Calculated properties

Formula	Case	Functional	Remark	Relative energy with respect to the wurtzite phase [meV per formula unit]
Ga-doped rocksalt AlN with 66.7% of the cation sites substituted	zero stress, one Ga32Al16N48 special quasirandom structure (SQS)	r2SCAN+rVV10	this method missed its lab check	734.5
layered hexagonal (held flat) AlN with Ca on 16.7% of the cation sites and V on 8.33% of the cation sites	stress-free, one quasi-random Al36Ca8V4N48 cell	DFT (PBEsol)	not checked against measurements	181.2
Y-doped rocksalt Ga0.75Sc0.25N with 4.17% of the cation sites substituted	zero stress, one Ga34Sc12Y2N48 special quasirandom structure (SQS)	DFT (PBEsol)	the same calculation in r2SCAN+rVV10 missed its lab check	413.8
Dy-doped rocksalt GaN with 33.3% of the cation sites substituted	zero stress, one Ga32Dy16N48 special quasirandom structure (SQS)	HSE06 on r2SCAN+rVV10 geometries	the same calculation in r2SCAN+rVV10 missed its lab check	479.5